crystal & space group & system & method & remark & result \\
\hline
elementary step *SiH2F → *SiH2 + *F on the Si/Ti-terminated (131) facet of TiSi2 (C54 structure, a < b < c) & - & - & optB88-vdW//rev-vdW-DF2 & not checked against measurements & ΔrE for separately adsorbed species -0.62 eV \\
zinc-blende indium(III) phosphide & F-43m & titanium-for-indium substitution, ground-state configuration in each charge state & HSE & - & ΔEf (q = 0) at a hydrostatic volume change ΔV/V0 = -1.5% -36 meV; ΔEf (q = 0) at a hydrostatic volume change ΔV/V0 = +1.5% 34 meV; strain-induced change in formation energy of the defect in charge state 0, most favourable orientation, (001) biaxial strain of -2% -87 meV; strain-induced change in formation energy of the defect in charge state 0, most favourable orientation, (001) biaxial strain of +2% 14 meV; change in defect formation energy at -1% strain under uniaxial stress along [110] for charge state 0, most favorable orientation -20 meV; change in defect formation energy at +1% strain under uniaxial stress along [110] for charge state 0, most favorable orientation 5 meV \\